DFT results

- adsorbed W atom on the Si termination of C11b WSi2(101), unreconstructed surface, lowest-energy termination: DFT (r2SCAN) (remark: this method missed its lab check on pure metals' adatoms; a lower path may exist; uses lower magnetic states in which it wasn't relaxed; this ideal face wouldn't be stable in equilibrium; may not be converged with the cell's size) activation energy of diffusion, formation plus migration (across [010], stoichiometric crystal at 300 °C) 4.28 eV